Computed values

| crystal | symmetry | case | functional | remark | result |
|---|---|---|---|---|---|
| Ca2Ag4Zn3Al | P-4m2 | neutral Zn monovacancy (5-fold site), 30-atom cell | PBEsol | doubtful: it relaxed to a cell whose proportions differ from the given one's by over 8% | density of states within about 0.4 eV of the Fermi energy 0.440 states/eV per atom |
| Sc5BiTe4 | Immm | - | SevenNet-l3i5 (machine-learned potential) | - | formation energy -1.07 eV per atom |
| L12 Pt3In | Pm-3m | substitutional Sb impurity at the Pt site, 1 in 24 | r2SCAN+SOC | doubtful: it includes the strain energy of another functional's geometry | ΔE_sub 0.15 eV |
| (101) Nb4Mo surface | I4/m | 8.8 Å film | MACE-MPA-0 (machine-learned potential) | - | surface energy σ 2.54 J/m^2 |